Calculated properties

ordered Mg0.5Cd0.5Te (I-42d, No. 122) was studied in DFT (PBEsol), where its lattice parameter a equals 6.457 Å, its c lattice constant equals 12.95 Å, its density equals 4.821 g/cm3, its average nearest-neighbor distance ⟨d_NN⟩ equals 2.792 Å, its shortest bond length from Te to its first coordination sphere equals 2.786 Å and its d_max from Te to its first coordination shell equals 2.812 Å.
Within r2SCAN meta-GGA, WGeO4 (Pnna, No. 52) (-1% biaxial strain in the (010) plane) is found to have a lattice parameter a of 5.491 Å, a cell length b of 11.47 Å, a c lattice constant of 4.937 Å, a density of 6.847 g/cm3, an average nearest-neighbor distance ⟨d_NN⟩ of 1.869 Å and a shortest bond length from W to its first coordination sphere of 1.815 Å.